Task: estimate the RPBE result for the (111) surface of Fe7Ni16B6 (F-43m).
Answer: RPBE-calculated hydrogen adsorption energy ΔE_H* -0.57 eV, OH adsorption energy (RPBE) -0.02 eV and RPBE ΔΔE_ads (H − OH) -0.55 eV

Q: What does r2SCANh give for AuZn16Ge8Si8As31 (P1)?
A: The enthalpy of formation is -0.3 eV per atom.